{"formula": "GaTlTe2", "sg": "I4/mcm", "xc": "a photodiode's simulation (drift-diffusion, with HSE06's gap and AMSET on r2SCAN's bands)", "bandwidth (BW) as a photodiode [GHz]": 3.35, "bandwidth × quantum efficiency [GHz]": 3.35, "saturation current density J_sat [A/cm²]": 465.5}
{"formula": "BiBa4SbO", "sg": "I4mm", "xc": "a photodiode's simulation (drift-diffusion, with HSE06's gap and carriers and r2SCAN+rVV10's spectrum)", "bandwidth (BW) as a photodiode [GHz]": 5.40, "bandwidth × quantum efficiency [GHz]": 5.39, "saturation current density J_sat [A/cm²]": 645.9, "quantum efficiency at a wavelength of 850 nm [%]": 100}